{"formula": "Zr4FeCu3(110) surface", "sg": "P4/mmm", "case": "6.8-Å-thick slab", "xc": "DFT (r2SCAN)", "D(E) averaged from about 0.2 eV below to about 0.2 eV above EF [states/eV per atom]": 0.851, "near-EF spin polarization [%]": 10.70, "maximum spin magnetic moment on a single atom [μB]": 2.059}